orthorhombic AlCoFe14 (space group Cmmm) by r2SCAN meta-GGA -> incompressibility 173 GPa
BaCuH (space group P63/mmc) by r2SCAN meta-GGA -> incompressibility 35 GPa
tetragonal ordered Hg0.4Cd0.6S (space group I-4m2) by r²SCAN+rVV10 -> incompressibility 63 GPa
triclinic Ga27As26N (space group P1) by r2SCAN meta-GGA -> incompressibility 74 GPa
tetragonal AgRuMn2 (space group P4/mmm) by r2SCAN meta-GGA -> incompressibility 125 GPa
tetragonal Ga2Ca3 (space group P42/mnm) by r2SCAN meta-GGA -> incompressibility 36 GPa
rhombohedral ordered Ba0.2Sr0.8O (space group R3m) by r2SCAN meta-GGA -> incompressibility 89 GPa
cubic SnNiFe (space group F-43m) by r2SCAN meta-GGA -> incompressibility 125 GPa
rhombohedral CeLaN2 (space group R-3m) by r2SCAN meta-GGA -> incompressibility 128 GPa
Ba2InO3Cl (space group P4/nmm) by r²SCAN+rVV10 -> incompressibility 79 GPa
monoclinic Y4PI5 (space group C2/m) by r²SCAN+rVV10 -> incompressibility 33 GPa
triclinic Mn7BiY8O24 (space group P-1) by r²SCAN+U -> incompressibility 163 GPa